First-principles data

r²SCAN+U gives Mn3Nb6O11 (P-3m1) an rms vibrational amplitude of manganese along a single axis at T = 298 K of 0.075 angstrom, an rms vibrational amplitude of niobium along a single axis at T = 298 K of 0.054 angstrom and an rms vibrational amplitude of oxygen along a single axis at T = 298 K of 0.072 angstrom.